{"formula": "zinc-blende HgSe", "sg": "F-43m", "xc": "vdW-DF3-opt2", "formation energy [eV/atom]": -0.14, "observed": "formation enthalpy -10.35 kcal/mol (298 K)"}
{"formula": "Ir3LaO6", "sg": "C2/m", "xc": "DFT (r2SCAN)", "formation energy [eV/atom]": -1.40}
{"formula": "Bi28K4Sn11Sr28", "sg": "P222", "xc": "r2SCAN+rVV10", "formation energy [eV/atom]": -0.78}
{"formula": "Hf(SeO3)2", "sg": "R-3", "xc": "r2SCAN+rVV10", "formation energy [eV/atom]": -1.81}